Calculated properties

Q: What does r2SCAN give for an atomically thin sheet of GaSe (gallium selenide) [#12] (3L)?
A: The ionization energy is 5.22 eV.
In the lab, GaSe (phase not stated) shows an ionisation energy of 5.4 eV.